formula	symmetry	system	method	remark	result
α-quartz SiO2	P3221	interstitial B, net spin 1 μB at charge +2 and 0 μB at charge +1, in a metastable form at charge +2	DD-r²SCAN	one charge is never the lowest (negative U); such values missed their lab check	free-to-bound emission linewidth at 0 K (electron capture in charge state +2) 0.79 eV
Os	P63/mmc	Zn_Os	RPBE on r²SCAN geometries	not checked against measurements	Zn defect formation energy (reference: elemental bulk Zn) 1.19 eV
bare tetragonal SrTiO3(001), SrO-ended	-	ordered monolayer of the phosphonic acid C4H11O3P (R-PO(OH)2 → RPO3H* + H*, R = butyl, H* on a surface anion), coverage 3.3 molecules nm⁻², 1 per surface cell	rev-vdW-DF2	protons moved, so the layer isn't quite the equation's product	number of gauche torsions along the tails, Ng 0 per cell; average number of bonds to the surface 5 per molecule; average O(molecule)–Sr(surface) bond distance 2.61 Å
As2Se3 in non-crystalline form	-	reaction As-Se + HF → As-F + H-Se of one molecule with one As-Se bond, at one As–Se–As linkage of 88°, 2.43 Å breaking bond selected for a low-energy final state, target As bonded to 3 Se, leaving Se to 2 As	transition-state theory on r²SCAN+rVV10	not checked against measurements; a learned potential made the glass; other bonds change too; may be several orders of magnitude too high; the highest of 3 saddles; no tunnelling or back reaction	log10 of the reaction rate constant k in s⁻¹ at 25 °C, starting from the molecular precursor state beside the bond -10.9; log10 of the number of reactions per bond per second at 25 °C when equilibrated with the gas at 1 bar -11.0
diamond cubic Si	Fd-3m	Sr on Si's site, charge +1, 1 unpaired electron, Sr relaxed off the site, no free-carrier scattering	r²SCAN + T-matrix and Boltzmann transport	this method missed its lab check on dopants that give free carriers; leaves out scattering by the defect's spin or reorientation; rough, as its spin state depends on the k-points; rough, as an atom is too loosely held to be harmonic	n_defect for a 10% reduction in κL at 300 K 1.8e+18 cm^-3; n_defect for a 50% reduction in κL at 300 K 2.7e+19 cm^-3
adsorbate-free rutile SnO2(110)	-	band of the Mo-O stretch of O bonded to Mo (one mode per cell) at the reacting site after the step MoO2Cl2 → MoO2Cl* + Cl*, lateral cell size 1.3 nm²	GGA-PBEsol	not checked against measurements; the product may have lower forms; rough, from few k-points	infrared intensity per cell, sum of the two in-plane polarizations 3.1 km/mol
hydroxylated m-HfO2(001) at a bridging OH coverage of 7.6 nm⁻²	-	surface Hf atom (bonded to 6 O, and to P of the adsorbate; 1.1 Å below the adsorbate-free surface's top heavy atom) beside intact adsorbed PH3, surface coverage 0.95 nm⁻²	r²SCAN on r²SCAN+rVV10 geometries	-	Bader effective charge of hafnium in the ground state 2.60 e; Bader atomic charge q(Hf) in the core-hole final state, hole charge counted 2.72 e
Si–C bond oxidation by H2SO5 in aqueous solution for the Si(OH)2F-CH3 cluster model of low-k organosilicate glass	-	3 additional explicit water molecules, 1 M preassociated etchant, stepwise oxidation	ωB97M-V/C-PCM//B3LYP-D4	this method missed its lab check; probably too high, as this functional overestimates saddles with a long O-O bond	free energy of activation ΔG_act (25 °C, max. rise from reactants or any prior minimum) 140.8 kJ/mol; log10 of the per-bond transition state theory rate in s⁻¹ at 25 °C with 1 M preformed etchant complex -11.9
H diffusion along the coincidence interface of Ru(0001) with β-Si3N4(0001)	-	25:3 supercell match, relative rotation 30°, with the strain (2.6% and 2.6%) applied to Si3N4	r²SCAN	this method missed its lab check; an idealized interface	Em(H_i) along [2-1-10] 0.93 eV; Em(H_i) along [01-10] 0.93 eV
wurtzite AlN	P63mc	O_N-Zr_Al, charge +1, spin 1/2, about Cs symmetry, nucleus: Zr with 4 N at 2.04 to 2.69 Å and 1 O at 2.20 Å, part of the defect and with the most spin	PBEsol on HSE06 geometries	hardly checked against measurements for such a metal; much of the isotropic part may be the PAW potential's error; the isotropic part is numerically unsure by about 3 MHz; the orbital term is left out, and may be large; the isotropic part lacks core polarization	isotropic component of the ⁹¹Zr hyperfine tensor 68.9 MHz
the reaction CCHCHCHCC* → CCCHCHCC* + H* on Si/Ti-terminated C54-TiSi2(131) (axes a < b < c)	-	-	harmonic transition-state theory on RPBE//rev-vdW-DF2	the surface itself rearranges; a much lower path may exist	log₁₀ of the forward rate constant kf (s⁻¹) at 200 °C -1.7; log₁₀ of the forward rate constant kf (s⁻¹) at 300 °C 0.9; log₁₀ of the forward rate constant kf (s⁻¹) at 400 °C 2.8; 300 °C reverse rate constant per site at unit coverages, log10(k/s⁻¹) 2.3
Nb4N3	I4/mmm	Mn_Nb, most favorable crystallographically distinct site	optB86b-vdW on r²SCAN geometries	not checked against measurements	solution energy of Mn relative to bulk Mn and bulk Nb 1.84 eV
RuSi	Pm-3m	tantalum hopping between interstitial positions	optB86b-vdW on r²SCAN geometries	not checked against measurements; a lower path may be missing	migration barrier in all three dimensions 2.52 eV; dissolution energy of Ta at the rate-limiting saddle point (reference: bulk tantalum) 8.98 eV; Em for the direct interstitial mechanism, solute never residing on a host site 1.12 eV
reactant complex of the gas-phase oxidative addition NbCp(CO)3 + HI → NbHCpI(CO)3	-	singlet state	ωB97X-D3(BJ)	-	entropy with respect to the infinitely separated reactants (298 K, 1 bar) -139.9 J/(mol K); Hirshfeld fragment charge (first reactant) -0.21 e
gaseous RhO(Me-amd)(CO)2	-	Me-amd: N,N'-dimethylacetamidinate	ωB97X-D3(BJ)	a species has a lower, rearranged form	dipole moment 5.01 D
intergranular diffusion of Au along the Σ5 (210)[001] symmetrical tilt boundary in fcc Rh	-	-	GGA-PBEsol	the same calculation in r2SCAN missed its lab check	substitutional Au energy relative to the most stable Au site there 0.00 eV; energy difference between the substitutional Au–vacancy pair on Rh sites and the most stable state of Au there 1.10 eV; E(Au interstitial or interstitialcy) − E(most stable Au state there) 1.27 eV